First-principles data

Within AM05, MnFePtNi (space group Cmmm) is found to have a DOS within ~0.2 eV of EF of 1.301 states/eV per atom, a spin polarisation of the electronic states near the Fermi level of 1.20 % and a highest spin moment of any atom of 2.999 μ_B.